optB88-vdW//rev-vdW-DF2 gives the reaction Ti(N(CH3)2)2Cl2* → Ti(N(CH3)2)Cl2* + N(CH3)2* on Si-terminated C54-TiSi2(111) precovered with 5.1 I per nm² (1.36 nm² cell) (remark: the same calculation in rev-vdW-DF2 missed its lab check on clean surfaces' barriers; the surface itself rearranges; any barrier to entering the layer is left out; only an estimate, as no saddle converged) an ETS relative to the gas-phase reactant of 0.06 eV. PBE0-D3(BJ) on r²SCAN+rVV10 geometries gives the reaction Si-O + NH3 → Si-NH2 + H-O of one molecule with one Si-O bond in amorphous SiO2 (densified) (mean over 3 typical bonds) (remark: barely checked against measurements; the glass is a bond-switching model; probably about 0.2 eV too low, to judge by coupled cluster on molecules; at some sites the attacked bond doesn't fully break; at some sites a higher saddle may lie on the way; at some sites it includes the molecule's move from another atom, where it may react more easily) a barrier to reaction from the molecule's energetically most favourable state beside the bond of 2.20 eV. RPBE + harmonic transition-state theory on rescaled r²SCAN geometries and vibrations predicts that He_i diffusion in hexagonal VSi2 (vanadium disilicide) (P6_222) (in the fastest direction, along [001], under 1 bar of He, as if the solution stayed dilute and no compound formed) (remark: not checked against measurements; rough, as the barrier is comparable to kT; reaching this path from the most stable site may cost more) has a log₁₀[Φ/(atoms m⁻¹ s⁻¹)] at 100 °C of -55.7, a log₁₀[Φ/(atoms m⁻¹ s⁻¹)] at 400 °C of -23.7 and a log₁₀[Φ/(atoms m⁻¹ s⁻¹)] at 800 °C of -8.8. HISS predicts that an O vacancy with 2 N in place of 2 O beside it near the interface of monoclinic HfO2(001) on amorphous SiO2 (0.2 Å into the monoclinic HfO2 from interface 1) (remark: one site in one model; the defect moves or rebonds away from this site; involves a charge at which two N have bonded as N2 or its anion; includes a wider rearrangement of the stack; not checked against measurements) has a passivation reaction energy (negative if exothermic) exchanging atoms with N2 molecules and O2 molecules (Fermi level at mid-gap of monoclinic HfO2) of 9.65 eV. optB88-vdW on rev-vdW-DF2 geometries predicts that an ordered monolayer of the thiol C6HF5S (R-SH → RS* + H*, R = pentafluorophenyl, H* on a surface anion) on clean rutile TiO2 (110) surface (2.09 molecules per nm², 2 per cell) (remark: this kind of calculation missed its lab check; sensitive to the slab's thickness; such changes were mostly too negative) has a change in work function after coating, taken as the vacuum-level step with band bending neglected of 0.01 eV. DD-RSH-CAM predicts that Fe_Al in cubic ordered Ga0.75Al0.25P (P-43m) (an ordered alloy) has a nearest-neighbor Fe-P distance (charge state 0) of 2.38 Å, an off-center displacement of Fe (charge state 0) of 0.00 Å, a nearest-neighbor Fe-P distance (charge state -1) of 2.41 Å and an off-center displacement of Fe (charge state -1) of 0.00 Å. HSE06 ΔSCF on r²SCAN+rVV10 geometries gives an O atom (bonded to H and C) of intact adsorbed acetic acid on bare, unpassivated (110) In0.5Ga0.5As (coverage 0.69 per nm²) (remark: its lab check passed, but had no case like this; the alloy is an ordered stand-in; less sure, as electrons probably drifted into a level that the hole pulls down) an O 1s binding energy (referenced to the vacuum level of the adsorbate-free surface, calibrated to one measured line) of 538.79 eV. HSE gives the (Ca_Y–Zr_Y) defect complex in cubic yttrium oxide (Ia-3) (charge +1, spin 1/2, on the Y site with 6 O at a mean 2.28 Å and the Y site with 6 O at a mean 2.28 Å, about C1 symmetry, nucleus: Zr with 6 O at 2.07 to 2.22 Å, part of the defect, 5.59 Å from the atom with the most spin) (remark: the isotropic part is numerically unsure by about 3 MHz; the isotropic part lacks core polarization) a ⁹¹Zr principal hyperfine coupling constant of smallest magnitude of -0.03 MHz, an intermediate-magnitude principal value of the ⁹¹Zr hyperfine tensor of 0.07 MHz and a largest-magnitude principal value of the ⁹¹Zr hyperfine tensor of 0.08 MHz. r²SCAN predicts that an In atom (with a share of the trapped electrons; neighbours O at 2.12, 2.18, 2.28 and 2.30 Å; nearest metal Zn at 2.86 Å; 1.71 Å from the defect) at an O vacancy with one H 2.4 Å away (charge -1; as H on metal; the missing O was bonded to 1 In and 3 Zn; the metals nearest to the vacant site are In at 1.7 Å, Zn at 1.8 Å, Zn at 2.0 Å, Zn at 2.3 Å and In at 3.3 Å) in a-In-Zn-O (cation ratio In:Zn = 1:3) (remark: a learned potential made the glass; it may ionize in a larger cell; metals trap two of the electrons, and in HSE06 such forms are almost never as stable as charge +1) has an increase in s-electron count within the atomic sphere relative to the same atom without the defect of 0.14. one-shot HSE06 on r²SCAN+rVV10 orbitals and geometries gives a 5-cation-layer (10-10) free-standing slab of La2O3 in the hexagonal P-3m1 phase (indexed on a 3.9 × 3.9 × 6.1 Å cell, bare) (remark: this method missed its lab check; the k-mesh can miss a band edge) a bulk-based ionization potential (IP) of the surface with higher E_vac of 6.39 eV and a bulk-based ionization potential (IP) of the surface with lower E_vac of 6.36 eV. r²SCAN predicts that one Cl atom captured by the C monovacancy in cubic HfC (hafnium carbide) (Fm-3m) (Cl next to 6 Hf) (remark: rough, from a coarse k-mesh) has a relaxation volume ΔV_rel of 9.9 Å³. r²SCAN predicts that an O vacancy near the interface of HfO2 on GaAs(110) (3.2 Å into the amorphous HfO2 from interface 1, the upper (110) face of GaAs against HfO2, at a site bonded to 4 Hf) (remark: one site in one model; the same calculation in HSE06 missed its lab check) has an energy of the +1/0 transition level relative to the valence-band edge of GaAs of 0.25 eV.